Formula; System; Functional; Remark; Result
cubic BN (F-43m) doped with Cd on 1.56% of the B sites (1.3×10²¹ cm⁻³); periodically repeated neutral dopants, lattice constants fixed at the undoped r2SCAN values, no SOC; TASK on r2SCAN geometries; not checked against measurements; "ΔE_CBM (doped minus undoped, host cores aligned) 0.089 eV; CBM spectral weight 96 %; Cd share of the CB edge 3.1 %; energy of the minority-spin conduction band edge relative to the majority-spin edge 0.003 eV"
Mn-doped SiGe (F-43m, 6.25% of Ge sites substituted, 1.5×10²¹ cm⁻³); ordered alloy, neutral dopants in a periodic supercell, undoped r2SCAN lattice parameters, without SOC; LAK on r2SCAN geometries; "not checked against measurements; its carriers are neither clearly free nor bound"; "ΔE_CBM (doped minus undoped, host cores aligned) 0.032 eV; CBM spectral weight 67 %; Mn share of the CB edge 24 %; energy of the minority-spin conduction band edge relative to the majority-spin edge -0.375 eV"
SiGe:Mn (F-43m, N_Mn = 7.3×10²⁰ cm⁻³, 3.12% of Ge sites); ordered alloy, neutral dopants in a periodic supercell, undoped r2SCAN lattice parameters, without SOC; LAK on r2SCAN geometries; "not checked against measurements; its carriers are neither clearly free nor bound"; "ΔE_CBM (doped minus undoped, host cores aligned) 0.020 eV; CBM spectral weight 82 %; Mn share of the CB edge 16 %; energy of the minority-spin conduction band edge relative to the majority-spin edge -0.165 eV"
SiGe:Mn (F-43m, N_Mn = 3.7×10²⁰ cm⁻³, 1.56% of Si sites); ordered alloy, neutral dopants in a periodic supercell, undoped r2SCAN lattice parameters, without SOC; TASK on r2SCAN geometries; "not checked against measurements; its carriers are neither clearly free nor bound"; "ΔE_CBM (doped minus undoped, host cores aligned) 0.033 eV; CBM spectral weight 97 %; Mn share of the CB edge 1.6 %; energy of the minority-spin conduction band edge relative to the majority-spin edge -0.020 eV"